First-principles data

Zn₄Dy₈Ba₅O₂₁ (space group I4/m) by r2SCAN (remark: without LO-TO splitting) => highest phonon wavenumber at q = 0 (without LO–TO splitting) 601 cm⁻¹
germanium telluride (space group Pnma), Ge 3d core level, reference: germanium, in space group 227 by r2SCAN => BE relative to the VBM 29.81 eV, core-level ΔEb 0.45 eV, initial-state contribution to the binding energy shift 0.31 eV, final-state screening contribution to the chemical shift 0.14 eV
ZrCu₂Ba₂S₅ (space group C2/m) by r2SCAN+SOC (remark: The undoped crystal's own electrons and holes change the coefficient by 10 μV/K or more up to 10¹⁹ per cm³ at 600 K and up to 10²⁰ at 900 K, and the second set's often at heavier doping and lower temperature too. Those values, of which some even have their sign reversed, hang on the gap, and on giving electrons and holes the same relaxation time. r2SCAN usually makes a gap too narrow. HSE06 gives these bands a gap of 0.95 eV) => Seebeck coefficient α at 300 K without doping -99 uV/K, Seebeck coefficient α at 600 K without doping -79 uV/K, Seebeck coefficient α at 900 K without doping -65 uV/K
thorium nitride bromide (space group P4/nmm) by r2SCAN and r2SCAN+rVV10 => ε∞ 5.80, ε0 − ε∞ 14.1, refr. index 2.41, birefringence 0.172, below-gap reflectance 0.171, αe 9.33 Å³ per formula unit
tantalum triselenide (space group P2₁/m), electrons by r2SCAN+SOC (remark: The undoped crystal's own electrons and holes change the coefficient by 10 μV/K or more up to 10²⁰ per cm³ at 300 K, up to 10²⁰ at 600 K and up to 10²¹ at 900 K, and the second set's often at heavier doping and lower temperature too. Those values, of which some even have their sign reversed, hang on the overlap, and on giving electrons and holes the same relaxation time. r2SCAN can close a real gap. HSE06 gives these bands no gap) => peak thermoelectric power factor per relaxation time at 300 K 1.3 ×10¹⁰ W/(m K² s), peak thermoelectric power factor per relaxation time at 600 K 1.8 ×10¹⁰ W/(m K² s), peak thermoelectric power factor per relaxation time at 900 K 2.4 ×10¹⁰ W/(m K² s)
wurtz-stannite SnCdAg₂S₄ by r2SCAN+SOC (remark: The undoped crystal's own electrons and holes change the coefficient by 10 μV/K or more up to 10¹⁹ per cm³ at 900 K, and the second set's often at heavier doping and lower temperature too. Those values hang on the gap, and on giving electrons and holes the same relaxation time. r2SCAN usually makes a gap too narrow. HSE06 gives these bands a gap of 1.41 eV) => Seebeck coefficient α at 600 K without doping -472 uV/K, Seebeck coefficient α at 900 K without doping -328 uV/K
UK₄O₅ (space group P1̄), electrons by r2SCAN+SOC (remark: The electrons are so heavy that they may hop rather than move in bands, which the calculation assumes) => 600 K Seebeck coefficient when doped to 1e+18 carriers per cubic centimeter -758 uV/K, 600 K Seebeck coefficient when doped to 1e+19 carriers per cubic centimeter -559 uV/K, 600 K Seebeck coefficient when doped to 1e+20 carriers per cubic centimeter -360 uV/K, 600 K Seebeck coefficient when doped to 1e+21 carriers per cubic centimeter -151 uV/K
PrRbTe₄ (space group P4/nbm) by r2SCAN+rVV10 => vibrational contribution to the free energy at 50 K 15 meV atom⁻¹, vibrational contribution to the free energy at 100 K 7 meV atom⁻¹, vibrational contribution to the free energy at 200 K -26 meV atom⁻¹, vibrational contribution to the free energy at 298 K -70 meV atom⁻¹, vibrational contribution to the free energy at 600 K -251 meV atom⁻¹, vibrational contribution to the free energy at 1000 K -550 meV atom⁻¹